According to PET-OMat-S (machine-learned potential), B2 CoAl (Pm-3m) has a V/N of 11.6 Å³ per atom.